Crystal, Space group, Theory, Random-phase approximation (RPA) energy referenced to the alternative crystal structure [meV per atom]
ScPt2Sn, Fm-3m, the RPA on two polymorphs (on r2SCAN's orbitals), 45